{"compound": "rhombohedral Ag3Sc2Mg2", "space_group": "R-3m", "method": "rSCAN", "DOS near EF (about ±0.2 eV) [states/eV per atom]": 0.510}
{"compound": "tetragonal GaZn2AuLa", "space_group": "I-4m2", "method": "r2SCAN", "DOS near EF (about ±0.2 eV) [states/eV per atom]": 0.676}
{"compound": "orthorhombic NiIrMnV", "space_group": "Pmmm", "system": "+2% uniaxial strain along [100], other dimensions held", "method": "PBEsol", "remark": "doubtful", "DOS near EF (about ±0.2 eV) [states/eV per atom]": 0.833, "mean carrier speed at the Fermi energy [10⁵ m/s]": 3.160, "near-EF spin polarization [%]": 4.35, "maximum site-projected spin moment [Bohr magnetons]": 2.066, "strain energy per atom [meV/atom]": 5.116, "axial stress under uniaxial loading (tensile positive) [GPa]": 6.523}
{"compound": "RuRhP", "space_group": "F-43m", "method": "SCAN", "DOS near EF (about ±0.2 eV) [states/eV per atom]": 0.917, "mean carrier speed at the Fermi energy [10⁵ m/s]": 4.931}
{"compound": "YGa2Si2", "space_group": "C2/m", "method": "LDA+SOC", "DOS near EF (about ±0.2 eV) [states/eV per atom]": 0.437}
{"compound": "cubic Cu (copper)", "space_group": "Fm-3m", "system": "-2% uniaxial strain along [001]", "method": "HISS", "DOS near EF (about ±0.2 eV) [states/eV per atom]": 0.208, "mean carrier speed at the Fermi energy [10⁵ m/s]": 15.57}
{"compound": "Hg3Zn2Al", "space_group": "Cmmm", "method": "PBEsol", "DOS near EF (about ±0.2 eV) [states/eV per atom]": 0.293}
{"compound": "rhombohedral NiMo3Ta2", "space_group": "R-3m", "method": "HSE03+SOC", "DOS near EF (about ±0.2 eV) [states/eV per atom]": 0.983}